Computed values

Formula & System & Method & Remark & Mean polar off-centring of titanium along the a axis [Å] & b component of the average Ti polar displacement [Å] & Mean polar off-centring of titanium along the c axis [Å] \\
\hline
perovskite BaTiO$_{3}$ with 2 Ba replaced by Na and 2 Ti by Ta in a supercell of 8 formula units & SG Cm, 1 SQS, stress = 0, pseudocubic a ≤ b ≤ c & r2SCAN+rVV10 & not checked against measurements; includes local shifts around the defects & 0.083 & 0.083 & 0.146 \\
perovskite CaTiO3 with 2 Gd for Ca and 1 Ca vacancy in 8 formula units & lowest arrangement found, stress-free, space group Pm, pseudocubic axes a ≤ b ≤ c & PBEsol & not checked against measurements; the perovskite cell's tilts and polarity may come from its cation order; includes local shifts around the defects & 0.000 & 0.039 & 0.095 \\
perovskite SrTiO$_{3}$ with 2 Sr replaced by Nd and 2 Ti by Al in a supercell of 8 formula units & SG Cm, 1 SQS, stress = 0, pseudocubic a ≤ b ≤ c & PBEsol & not checked against measurements; functionals disagree on whether it's polar; omits the quantum motion that keeps real SrTiO3 non-polar; includes local shifts around the defects & 0.021 & 0.006 & 0.006 \\
anatase TiO$_{2}$ supercell of 16 formula units with 1 Be and 1 W substituting for Ti & lowest-energy configuration found, zero stress, space group P1, axes of the ideal anatase cell with a ≤ b & r2SCAN+rVV10 & not checked against measurements; includes local shifts around the defects & 0.009 & 0.015 & 0.011 \\
perovskite BaTiO$_{3}$ with 1 K for Ba and 1 Nb for Ti per 8 formula units & SG Cm, 1 SQS, stress = 0, pseudocubic a ≤ b ≤ c & PBEsol & not checked against measurements; includes local shifts around the defects & 0.103 & 0.103 & 0.104 \\